First-principles data

LiTiTa3N5 (space group Pmm2, #25) / r2SCAN meta-GGA / shear modulus: 198 GPa / Young's modulus: 482 GPa
Y2Po3 (space group R-3m, #166) / r2SCAN meta-GGA / shear modulus: 12 GPa / Young's modulus: 29 GPa